Calculated properties

Formula & Symmetry & Theory & Result \\
\hline
IrNbTaTi & F$\bar{4}$3m, no. 216 & r²SCAN & bulk modulus 223 GPa \\
BiIn & Immm, no. 71 & r2SCAN+rVV10 & nearest neighbours (In–Bi) 3.11 Å \\
MgI2·H2O & Pnma & r2SCAN+rVV10 & formation energy -1.19 eV/atom \\
SbPSe$_3$ & Pnma, no. 62 & r2SCAN+rVV10 & hole mass (along b) 0.29 m_e; hole mass (along a) 0.49 m_e; hole mass (along c) 1.6 m_e \\